Within r2SCAN meta-GGA, an O atom (bonded to 2 In and 1 Ga; 2.86 Å from the defect) at an O vacancy holding two H (charge 0; as two H on metals; the missing O was bonded to 2 Ga and 1 Zn; nearest metals Ga at 1.9 Å, Zn at 2.1 Å, Ga at 2.2 Å, In at 3.4 Å and Ga at 3.7 Å) in amorphous InGaZnO4 of low density (5.24 g/cm³) (remark: not checked against measurements; a learned potential made the glass; with the core hole its sign may differ) is found to have an initial-state O 1s core-level shift (CLS) from the mean O binding energy in the defect-free film of 0.14 eV and a defect-induced initial-state shift in the O 1s binding energy of the same atom of 0.11 eV.